Formula	Theory	Remark	Sc_Mo defect formation energy with chemical potentials from solid Sc and solid Mo [eV]
Sc in place of one Mo atom 4.0 Å below the stepped Mo(321) surface	BEEF-vdW on rescaled rev-vdW-DF2 geometries	the same calculation in rev-vdW-DF2 missed its lab check on pure metals	-0.14